Simulation summary

- m-hafnium dioxide, Si-for-Hf substitution paired with a Ta-for-Hf substitution, charge 0, C1 symmetry, local vibrational mode: the 2nd highest of 2, mainly a stretch of O-Si: r2SCAN meta-GGA (remark: its lab check passed, but had no case like this; may lie within the host's longitudinal optical band) harmonic wavenumber ν̃ 842 cm⁻¹, harmonic wavenumber for ²⁸Si → ³⁰Si isotopic substitution at the Si atom of the defect 836 cm⁻¹
- clean Ru(0001) surface, band of the rock of CH3 bonded to C (mixed with the twist of CH2 bonded to C and Zn; wag of CH2 bonded to C and Zn; the 4th highest in wavenumber of 4 such; 2 modes per cell) at the reacting site before the step ZnEt* → Zn* + Et* (earlier: ZnEt2 dissociates at its bond to Et), 1.0 nm² cell: GGA-PBEsol (remark: such values missed their lab check in r2SCAN+rVV10) harmonic vibrational frequency (intensity-weighted average) 900 cm⁻¹
- amorphous SiO2 with a surface OH density of 4.1 nm⁻², band of the symmetric N-C stretch of CH3 bonded to N (one mode per cell) at the reacting site after the step O-H* + O-Hf(C5H5)(NMe2)2* → (O)2Hf(C5H5)(NMe2)* + HNMe2 (earlier: HfCp(NMe2)3 binds at O-H and loses NMe2 as HNMe2), 1.5 nm² cell: GGA-PBEsol (remark: such values missed their lab check in r2SCAN+rVV10; one small patch, and a learned potential made the glass; the product may have lower forms) band position (harmonic approximation) 923 cm⁻¹
- bare β-Si3N4(0001), band of the umbrella of CH3 bonded to two Si (mixed with the rock of CH3 bonded to two Si; one mode per cell) at the reacting site after the step SiMe3(NMe2) → SiMe3* + NMe2*, 1.5 nm² cell: rev-vdW-DF2 (remark: such values missed their lab check in r2SCAN+rVV10; the product may have lower forms) band position (harmonic approximation) 956 cm⁻¹
- Ge(100)-(2×1) with coadsorbed SH and H (one pair per dimer, all SH along one edge of the dimer row), gain peak (mostly the antisymmetric N-C stretch of CH3 bonded to N) in the infrared difference spectrum (after less before, reacting groups only, field normal to the surface, 20 cm-1 line width) of the step S-H* + Hf(NMe2)4 → S-Hf(NMe2)3* + HNMe2, 1.3 nm² cell: r²SCAN+rVV10 (remark: the product may have lower forms) band position (harmonic approximation) 1180 cm⁻¹
- zinc-blende GaAs (F-43m), As on Ga's site next to B on Ga's site, charge +1, Cs symmetry, local vibrational mode: the 2nd highest of 3: HSE06 at r²SCAN's lattice harmonic wavenumber for a supercell of 64 lattice sites with single-k-point sampling 510 cm⁻¹
- amorphous InGaZnO4 with 6.9 OH per nm², band of the O-H stretch of weakly hydrogen-bonded OH bonded to two Zn (one mode per cell) at the reacting site before the step O-H* + O-SiH3* → (O)2SiH2* + H2 (earlier: SiH3(NiPr2) binds at O-H and loses NiPr2 as HNiPr2), 1.2 nm² cell: r²SCAN+rVV10 (remark: such values missed their lab check in r2SCAN+rVV10; one small patch, and a learned potential made the glass) band position (harmonic approximation) 3694 cm⁻¹, harmonic frequency with H replaced by D 2689 cm⁻¹
- wurtzite GaN (P63mc), Mn on Ga's site next to Si on Ga's site, charge 0, Cs symmetry, local vibrational mode: the highest of 8, mainly a stretch of N-Si: HSE06 at r²SCAN's lattice harmonic wavenumber ν̃ 832 cm⁻¹
- H-terminated Si(100)-(2×1) (one H per dimer atom), band of the antisymmetric C-H stretch of CH3 bonded to C (12 modes per cell) at the reacting site after the step Si-H* + Mo(NtBu)2(NMe2)2 → Si-Mo(NtBu)2(NMe2)* + HNMe2, 1.2 nm² cell: rev-vdW-DF2 (remark: the product may have lower forms) harmonic vibrational frequency (intensity-weighted average) 3015 cm⁻¹
- B3 aluminium arsenide, C-for-As substitution paired with interstitial H, charge 0, C3v symmetry, local vibrational mode: the 5th highest of 9, mostly of atoms other than the defect's H and C, 2-fold degenerate, in a phonon gap: r2SCAN meta-GGA (remark: its lab check passed, but had no case like this) harmonic wavenumber ν̃ 311 cm⁻¹
- pristine α-Al2O3(0001), band of the antisymmetric Al-O stretch of O bonded to three Al and Hf (mixed with the symmetric Hf-O stretch of O bonded to three Al and Hf; Al-O stretch of O bonded to three Al and Hf; one mode per cell) at the reacting site after the step HfCl4 → HfCl3* + Cl*, 1.4 nm² cell: rev-vdW-DF2 (remark: such values missed their lab check in r2SCAN+rVV10; other bonds also changed, which the equation doesn't show; the product may have lower forms) band position (harmonic approximation) 777 cm⁻¹
- bare Mo(110), band of the bend of CH bonded to two C and two Mo (mixed with the C-C stretch of C bonded to three C and Mo; one mode per cell) at the reacting site after the step Pt(MeCp)Me3 → Pt(MeCp)Me2* + Me*, 1.1 nm² cell: GGA-PBEsol (remark: such values missed their lab check in r2SCAN+rVV10; other bonds also changed, which the equation doesn't show; the product may have lower forms) band position (harmonic approximation) 752 cm⁻¹
- CuAu-I ordered InGaAs2 (P-4m2), vacancy of In next to interstitial H, In and Ga in alternate (001) planes (the real alloy is mostly random), charge -2, Cs symmetry, local vibrational mode: the 3rd highest of 3, a bend or wag of H across its bond to As: PBEsol at r²SCAN's lattice harmonic wavenumber for a supercell of 64 lattice sites with single-k-point sampling 471 cm⁻¹
- clean Rh(111) surface, band of the wag of CH2 bonded to C and two Rh (one mode per cell) at the reacting site before the step Et* + H* → C2H6 (earlier: C2H6 dissociates at a bond to H), 1.0 nm² cell: r²SCAN+rVV10 (remark: such values missed their lab check in r2SCAN+rVV10) band position (harmonic approximation) 1225 cm⁻¹, harmonic frequency with H replaced by D 982 cm⁻¹
- AlN(10-10) surface with each top-layer Al capped by one NH2 and each top-layer N by one H, band of the antisymmetric Al-N stretch of NH bonded to three Al (one mode per cell) at the reacting site before the step N-H* + MoO2Cl2 → N-MoO2Cl* + HCl, 0.9 nm² cell: rev-vdW-DF2 (remark: less sure, as it couples to atoms that were held) band position (harmonic approximation) 656 cm⁻¹
- clean Cu(110) surface, band of the symmetric C-H stretch of CH3 bonded to N (2 modes per cell) at the reacting site after the step SiMe3(NMe2) → SiMe3* + NMe2*, 1.1 nm² cell: GGA-PBEsol (remark: such values missed their lab check in r2SCAN+rVV10; the product may have lower forms) harmonic vibrational frequency (intensity-weighted average) 2847 cm⁻¹